DFT results

Crystal, Symmetry, Case, Theory, Surface energy per unit area [J/m²]
calcium vanadium oxide (Ca2V2O7), P-1, (110) surface, r²SCAN, 0.6